We ran PBEsol on Cl substituting for S in Cu2GaAlS4 (I-42m) (1 in 16) (remark: doubtful) and found that its net spin magnetisation per cell is 0.111 Bohr magnetons and its largest local spin magnetic moment μ_spin is 0.028 Bohr magnetons.
We ran PET-OMAD-S (machine-learned potential) on Sn substituting for Ga in LiIrGa2 (Fm-3m) (1 in 16) and found that its energy of substitution is 0.55 eV.
When W2Ru6SiGe3 (I4mm) is calculated with r²SCAN, the N(E) within ~0.4 eV of EF is 0.442 states/eV per atom and the mixing energy relative to WRu₃Si₂ and WRu₃Ge₂ in the P4/mmm structure is 9.154 meV/atom.
We ran r²SCAN on Zn_Cd in tetragonal CdF₂ (P4₂/mnm) (sublattice concentration 1/8) and found that its length of lattice vector a is 5.057 angstrom, its lattice parameter c is 3.461 angstrom, its mean dopant-site bond length (CN = 6) is 2.059 angstrom and its change in average atomic volume is -3.303 %.
When In_W in trigonal W₂C (P-31m) (sublattice concentration 1/18) is calculated with HSE06, the N(E) within ~0.4 eV of EF is 0.388 states/eV per atom.
When trigonal Co₇PdNi₂ (P3m1) is calculated with SevenNet-0 (machine-learned potential), the bulk elastic modulus is 171 GPa.
We ran r2SCAN+D3(BJ) on orthorhombic VOF₂ (Imm2) and found that its largest local spin magnetic moment μ_spin is 1.081 Bohr magnetons.
We ran LDA on hexagonal Ca₂Ag (P-62m) (remark: doubtful: it includes the strain energy of another functional's geometry) and found that its formation energy per atom is -0.21 eV atom⁻¹.
When the monoclinic Ge₆TeSe₅(010) surface (Cm) (5.9 Å thick film) is calculated with PBEsol, the γ_surf is 0.42 J m⁻².
We ran HISS+SOC on a slab cut parallel to the (10-10) plane of SrAl (about 12 Å thick, with indium in place of the outermost aluminum) and found that its N(E) within ~0.2 eV of EF is 0.780 states/eV per atom.
When Cr_Mo in orthorhombic TaW₆Mo (Cmmm) (sublattice concentration 1/4) is calculated with r²SCAN, the length of lattice vector a is 6.345 angstrom, the lattice parameter b is 8.979 angstrom, the lattice parameter c is 4.486 angstrom, the mean dopant-site bond length (CN = 8) is 2.718 angstrom and the change in average atomic volume is -0.692 %.
When hexagonal WSi₂ (P6₂22) is calculated with r2SCAN-L, the theoretical energy of the lowest unoccupied state relative to the highest occupied state is 0.060 eV.
When the hexagonal Mn₅Ir(10-10) surface (P-62m) (3.8 Å thick film) is calculated with PBEsol (remark: doubtful), the N(E) within ~0.2 eV of EF is 1.410 states/eV per atom, the spin polarisation near the Fermi level is 23.02 % and the largest local spin magnetic moment μ_spin is 2.025 Bohr magnetons.
We ran MACE-MPA-0 (machine-learned potential) on LaPd4Sn6 (I-42m) and found that its elastic modulus C44 is 16.82 GPa, its ν_VRH is 0.381, its polycrystalline longitudinal sound velocity is 3.418 km/s, its transverse sound velocity vt of the polycrystalline aggregate is 1.501 km/s and its Debye temperature ΘD from the average sound velocity is 176.3 K.
We ran HSE06 on Ni_Cu (site 4 of 4) in trigonal CoCu (P3m1) (Ni doping level: 25%) and found that its N(E) within ~0.4 eV of EF is 0.340 states/eV per atom, its spin polarisation near the Fermi level is -35.43 %, its net spin magnetisation per cell is 8.727 Bohr magnetons and its largest local spin magnetic moment μ_spin is 2.168 Bohr magnetons.
When the tetragonal InAl₂NP₂(100) surface (I-4m2) (9.4 Å thick film) is calculated with HSE06, the theoretical lowest direct bandgap is 1.236 eV.
When the cubic IrPdCuGa(110) surface (F-43m) (10.6 Å thick film) is calculated with BEEF-vdW, the E_vac − EF is 5.11 eV.
We ran PET-OMat-S (machine-learned potential) on monoclinic Ir₂SbAsS₂ (P2₁) and found that its Hill shear modulus is 88.11 GPa, its isotropic Young's modulus in the Voigt–Reuss–Hill (VRH) scheme is 219.3 GPa, its max. Γ phonon freq. (computed cell) is 365.8 cm^-1, its mixing energy relative to IrSbS and IrAsS in the P213 structure is 27.72 meV/atom, its ν_VRH is 0.244 and its polycrystalline longitudinal sound velocity is 5.105 km/s.
We ran HSE06 on hexagonal Zr₆Ga₂P (P-62m) and found that its Debye temperature ΘD from the average sound velocity is 417.4 K.
We ran PBEsol on Fe3Co5 (P3m1) and found that its bulk elastic modulus is 228 GPa.
When monoclinic HfVSi₂O₇ (C2) is calculated with HLE17, the largest local spin magnetic moment μ_spin is 2.769 Bohr magnetons.
We ran r2SCAN+SOC on the monoclinic YSc₂Te₄(001) surface (C2/m) (12.8 Å thick film) and found that its N(E) within ~0.2 eV of EF is 0.537 states/eV per atom.
We ran PBEsol on the (100) surface of SnSi4C2Ge3 (Imm2) (7.0 Å film) and found that its ionization potential (IP) is 4.70 eV.
When the rhombohedral Li₄BaBi₂(10-10) surface (R-3m) (5.6 Å thick film) is calculated with PBEsol (remark: doubtful: the cells may differ in a second way, such as a distortion that only some of them made, so their differences needn't come from the stated change), the ionization potential (IP) is 3.14 eV.
We ran EAM (force field) on the tetragonal TaW₂Mo₄(110) surface (I4mm) (11.1 Å thick film) and found that its γ_surf is 2.25 J m⁻².
We ran HISS+SOC on the monoclinic Tl₂Cu₂HfSe₄(010) surface (C2/m) (3.8 Å thick film) and found that its E_vac − E_CBM is 4.01 eV.
When the (11-20) surface of CdS (R3m) (8.2 Å film) is calculated with PBEsol, the E_vac − E_CBM is 4.29 eV. Measurements on CdS (P63mc) find an electron affinity of 4.5 eV (approximate value).
We ran BEEF-vdW on a slab cut parallel to the (100) plane of Cr₄Ru (film thickness ~10 Å, {210}-oriented with respect to the parent cubic axes, Ta in place of the outermost Cr) (remark: doubtful) and found that its net magnetic moment μ is 0.11 μB/atom.
When a neutral Se-on-S antisite (site 3 of 7) in TaMo3S7Se (P3m1) (48-atom cell) is calculated with r2SCAN+D3(BJ), the average outward breathing displacement of the defect's nearest neighbours is 0.050 angstrom and the largest host-atom relaxation distance is 0.050 angstrom.
When a neutral Y vacancy in Y2Fe2CSi2 (C2/m) (28-atom cell) is calculated with r2SCAN+rVV10, the N(E) within ~0.4 eV of EF is 0.459 states/eV per atom.
We ran r2SCAN+D4 on the tetragonal Au₄Cu(110) surface (I4/mmm) (8.1 Å thick film) and found that its N(E) within ~0.2 eV of EF is 0.299 states/eV per atom.
We ran SCAN+rVV10 on I_Te in CdI2-type HfTe₂ (sublattice concentration 1/18) and found that its energy of substitution is -0.33 eV.